tetragonal Mn$_{3}$Co$_{4}$Pt intermetallic in #115, +1.5% shear strain between [100] and [001] by DFT (PBEsol) (remark: doubtful: a reported test of magnetic order or of stability may not show what is said of it) => largest local magnetic moment (spin contribution) 2.861 Bohr magnetons
orthorhombic lutetium nickel oxide Lu$_{2}$NiO$_{4}$ in #69 by r2SCAN+rVV10 => largest local magnetic moment (spin contribution) 1.514 Bohr magnetons
Mg2MnN3 in P-1, -1% uniaxial strain along [001] by SOGGA11 => largest local magnetic moment (spin contribution) 0.855 Bohr magnetons
tetragonal beryllium manganese telluride BeMnTe$_{2}$ in #122 by DFT (PBEsol) (remark: not the ground state) => largest local magnetic moment (spin contribution) 4.225 Bohr magnetons
monoclinic CaCoS$_{2}$O$_{8}$ in #12, +1% uniaxial strain along [100] by DFT (PBEsol) => largest local magnetic moment (spin contribution) 2.610 Bohr magnetons, energy relative to the unstrained structure 0.122 meV/atom, σ$_{uniaxial}$ (tensile > 0) 0.708 GPa
trigonal potassium erbium vanadium oxide K$_{3}$ErV$_{2}$O$_{8}$ in #164 by r2SCAN+SOC => largest local magnetic moment (spin contribution) 2.864 Bohr magnetons, max. abs. orbital moment on a single atom 0.961 Bohr magnetons
ludlockite PbFe$_{4}$As$_{10}$O$_{22}$, +1% biaxial strain in the (001) plane by hybrid DFT (HSE06) (remark: not the ground state) => largest local magnetic moment (spin contribution) 4.205 Bohr magnetons
orthorhombic lead vanadium sulfide PbVS$_{3}$ in #36, spins ferromagnetic by DFT (PBEsol) => largest local magnetic moment (spin contribution) 0.895 Bohr magnetons
monoclinic manganese chromium telluride Mn$_{2}$CrTe$_{6}$ in #12 by hybrid DFT (HSE06) => largest local magnetic moment (spin contribution) 3.873 Bohr magnetons
cubic iron in #225, +0.5% uniaxial strain along [111] by rMS-RPBEl (remark: doubtful) => largest local magnetic moment (spin contribution) 2.660 Bohr magnetons, energy relative to the unstrained structure -8.113 meV/atom, σ$_{uniaxial}$ (tensile > 0) 2.692 GPa; vs experiment: unstrained Fe (γ (fcc)): ordered moment = 0.7 μB (for Fe, precipitates in fcc copper, 1.5-4.6 K, neutron diffraction)
hexagonal neptunium tribromide in #176, +2.4% biaxial strain in the (0001) plane by DFT (PBEsol) => largest local magnetic moment (spin contribution) 3.768 Bohr magnetons, energy relative to the unstrained structure 3.245 meV/atom, average in-plane stress (σ$_{xx}$ + σ$_{yy}$)/2 (tensile > 0) 0.730 GPa
rhombohedral manganese aluminum titanium oxide MnAl$_{2}$TiO$_{6}$ in #146, +1% biaxial strain in the (0001) plane, other dimensions held by LC-ωPBE (remark: not the ground state) => largest local magnetic moment (spin contribution) 4.335 Bohr magnetons
orthorhombic manganese palladium phosphide MnPdP in #59, spins up-up-down-down by DFT (LDA) => largest local magnetic moment (spin contribution) 1.273 Bohr magnetons
triclinic Sr₂LaRuO₆ in P-1, triclinic, in the Ba₂LaRuO₆ lattice by hybrid DFT (HSE06) => largest local magnetic moment (spin contribution) 2.250 Bohr magnetons
tetragonal europium oxybromide in #129 by MGGAC => largest local magnetic moment (spin contribution) 5.906 Bohr magnetons
rhombohedral barium cobalt fluoride BaCoF$_{6}$ in #166 by LDA+U => largest local magnetic moment (spin contribution) 3.499 Bohr magnetons